formula; space group; case; functional; remark; result; observed
ZrTiSi2O8; Pmma; periodic 2/2 multilayer; HSE06; -; hole effective mass (harmonic mean over directions) 2.126 m₀; -
Hf2ZrTiSi4; Pm; -; PBEsol; -; density of states within about 0.4 eV of the Fermi energy 0.323 states/eV per atom; -
ScIr3B2; P6/mmm; -; LDA (VWN); -; density of states within about 0.4 eV of the Fermi energy 0.424 states/eV per atom; -
Mg4Ag6InHg; P2/m; periodic 1/1 multilayer; r2SCAN+SOC; -; density of states within about 0.4 eV of the Fermi energy 0.233 states/eV per atom; -
Ba2Sr2Pt2AuZn; P3m1; periodic 4/4 multilayer; HSE06; -; calculated VBM–CBM gap 0.00 eV; -
GeSe2 (germanium(IV) selenide); I-42d; -; DD-PBE0; -; median energy of optical excitations 5.532 eV; -
LiTlCl4; C2/m; -; HSEsol; -; calculated VBM–CBM gap 3.00 eV; -
chalcopyrite copper indium selenide; -; -; r2SCAN+D3(BJ); doubtful: the gap is so narrow that the bands may be crossed or inverted; calculated VBM–CBM gap 0.04 eV; band gap 1.01 eV (tetragonal, direct)